Formula; Symmetry; Theory; ΔHf [eV per atom]
Cu2SiSe2Te; Imm2; r2SCAN meta-GGA; -0.3
AgNaS; P4/nmm; GGA-PBEsol; -0.6
PtTa; P4/mmm; r2SCAN meta-GGA; -0.7
TiSi3C4; R3m; MACE-MPA-0 (machine-learned potential); -0.2